Computed values

compound  symmetry  theory  Hill-averaged shear modulus GH [GPa]  modulus of elasticity (Hill average) [GPa]
YInZr2N4 (yttrium indium zirconium nitride)  Cmmm  PET-OMat-S (machine-learned potential)  103.1  261.9